First-principles data

gaseous MnCl(CO)2 (name: dicarbonylchloromanganese) was studied in B2GP-PLYP-D3(BJ)//ωB97X-D3(BJ) (remark: not checked against measurements; spin-contaminated), where its IE_v equals 7.21 eV, its adiabatic ionization potential equals 6.68 eV and its vertical EA equals 0.92 eV. Within PBE0-D3(BJ)//ωB97X-D3(BJ), gaseous SnO (name: tin monoxide) (remark: not checked against measurements) is found to have an IE_v of 9.82 eV, an adiabatic ionization potential of 9.42 eV, a vertical EA of 0.65 eV, an adiabatic electron affinity EA_ad of 0.73 eV and an anion vertical detachment energy of 0.76 eV. Within r2SCAN-D4//ωB97X-D3(BJ), gaseous Ga(C5Me5) (name: (pentamethylcyclopentadienyl)gallium) (remark: not checked against measurements) is found to have an IE_v of 7.56 eV. Within CCSD(T)//ωB97X-D3(BJ), gaseous SrBr (name: strontium monobromide) (remark: not checked against measurements) is found to have an IE_v of 5.64 eV, an adiabatic ionization potential of 5.63 eV, a vertical EA of 1.22 eV, an adiabatic electron affinity EA_ad of 1.30 eV and an anion vertical detachment energy of 1.29 eV. gaseous InCpMe2 (name: (cyclopentadienyl)dimethylindium) was studied in PBE0-D3(BJ)//ωB97X-D3(BJ) (remark: not checked against measurements), where its IE_v equals 7.87 eV, its adiabatic ionization potential equals 7.38 eV, its adiabatic electron affinity (AEA) for forming the rearranged anion equals 0.55 eV and its VDE of the rearranged anion equals 1.46 eV. Within B2GP-PLYP-D3(BJ)//ωB97X-D3(BJ), gaseous NiBr (name: nickel monobromide) (remark: not checked against measurements) is found to have an IE_v of 9.57 eV. Within PBE0-D3(BJ)//ωB97X-D3(BJ), gaseous NiHBr (name: bromohydridonickel) (remark: not checked against measurements) is found to have an IE_v of 10.28 eV, an adiabatic ionisation potential (AIP) for forming the rearranged cation of 8.28 eV, a vertical EA of 2.26 eV, an adiabatic electron affinity EA_ad of 2.46 eV and an anion vertical detachment energy of 2.57 eV. Within CCSD(T)//ωB97X-D3(BJ), gaseous EtNH2 (name: ethylamine) is found to have an IE_v of 9.55 eV and an adiabatic ionization potential of 8.84 eV. Within PBE0-D3(BJ)//ωB97X-D3(BJ), gaseous Al(AsH3) (name: (arsine)aluminium) (remark: not checked against measurements) is found to have an IE_v of 5.65 eV, an adiabatic ionization potential of 5.55 eV, a vertical EA of 0.47 eV, an adiabatic electron affinity EA_ad of 0.63 eV and an anion vertical detachment energy of 0.71 eV. Within r2SCAN-D4//ωB97X-D3(BJ), gaseous SiMe2Cl (name: chlorodimethylsilicon) (remark: not checked against measurements) is found to have an IE_v of 7.90 eV, an adiabatic ionization potential of 6.80 eV, a vertical EA of 0.57 eV and an anion vertical detachment energy of 1.97 eV. gaseous ZrF(OH)2 (name: fluorodihydroxozirconium) was studied in PBE0-D3(BJ)//ωB97X-D3(BJ) (remark: not checked against measurements), where its IE_v equals 7.08 eV, its adiabatic ionization potential equals 6.80 eV, its vertical EA equals 0.30 eV, its adiabatic electron affinity EA_ad equals 0.41 eV and its anion vertical detachment energy equals 0.70 eV. Within r2SCAN-D4//ωB97X-D3(BJ), gaseous B(CF3)3 (name: tris(trifluoromethyl)borane) (remark: this method's mean absolute error is over its lab check's limit) is found to have an IE_v of 12.39 eV.